Crystal & System & Method & Remark & ¹⁷O quadrupolar coupling constant C_Q [MHz] \\
\hline
amorphous indium gallium zinc oxide with an atomic ratio of In:Ga:Zn = 3:2:1 & O atom (bonded to 1 In and 2 Ga; 3.23 Å from the defect) at an O vacancy with one H 2.8 Å away (charge -1; as H on metal; the missing O was bonded to 4 In; the metals nearest to the vacant site are In at 1.7 Å, In at 2.0 Å, In at 2.2 Å, In at 2.4 Å and Ga at 3.4 Å) & HSE06 on r2SCAN geometries & such values missed their lab check; a learned potential made the glass; it may ionize in a larger cell; metals trap two of the electrons, and in HSE06 such forms are almost never as stable as charge +1 & 4.20 \\